ZnNa2SiO4 [No. 7], n-type conduction | HSE06+SOC | peak relaxation-time-normalized power factor at 300 K: 2.8 ×10¹⁰ W/(m K² s) | peak relaxation-time-normalized power factor at 600 K: 7.7 ×10¹⁰ W/(m K² s) | peak relaxation-time-normalized power factor at 900 K: 14 ×10¹⁰ W/(m K² s)